DFT results

PBEsol on r2SCAN+rVV10 geometries gives a rutile TiO2 supercell (8 formula units) with 1 S substituting for O (stress-free, space group Cm, the ideal rutile cell's axes a ≤ b) (remark: not checked against measurements) an average BEC of S along a of -2.03 e, a mean Born effective charge Z*_bb of S of -2.41 e and a mean Born effective charge Z*_cc of S of -2.75 e.